Within r²SCAN on HSE06 geometries, a hafnium–oxygen divacancy in ferroelectric orthorhombic hafnia (charge -1, spin 1/2, on the O site with 3 Hf at a mean 2.10 Å, about C1 symmetry, nucleus: O with 3 Hf at 2.08 to 2.71 Å and 1 O at 2.22 Å, with the most spin) (remark: this charge is never the stable one; the electron may be partly the host's own) is found to have a ¹⁷O nuclear quadrupole coupling e²Qq/h of -10.3 MHz and a spin-up minus spin-down electron count in the atom's Voronoi cell of 0.648 electrons.

A phosphorus dopant on an oxygen site in low quartz (silica) (charge 0, spin 1/2, about C1 symmetry, nucleus: O with 2 Si at 1.61 to 1.62 Å, 3.01 Å from the atom with the most spin) was studied in r²SCAN on HSE06 geometries, where its ¹⁷O nuclear quadrupole coupling e²Qq/h equals -4.77 MHz and its spin-up minus spin-down electron count in the atom's Voronoi cell equals 0.024 electrons.

Within r²SCAN on HSE06 geometries, a copper dopant on a zirconium site in monoclinic zirconium dioxide (charge +1, spin 1, about C1 symmetry, nucleus: O with 1 Cu at 1.84 Å and 2 Zr at 2.36 to 2.44 Å, with the most spin) (remark: a lower, rearranged state exists) is found to have a ¹⁷O nuclear quadrupole coupling e²Qq/h of -9.91 MHz and a spin-up minus spin-down electron count in the atom's Voronoi cell of 0.791 electrons.

Within r²SCAN on HSE06 geometries, F on O's site next to interstitial F in InGaZnO4 (space group P2/m) (Ga and Zn ordered in rows, charge +2, spin 1, on the O site with 2 Ga and 2 Zn at a mean 1.99 Å, about C1 symmetry, nucleus: O with 1 Ga at 1.90 Å and 2 Zn at 2.00 Å, 6.61 Å from the atom with the most spin) (remark: the defect's images may have set the spin's place) is found to have a ¹⁷O nuclear quadrupole coupling e²Qq/h of -5.61 MHz and a spin-up minus spin-down electron count in the atom's Voronoi cell of 0.406 electrons.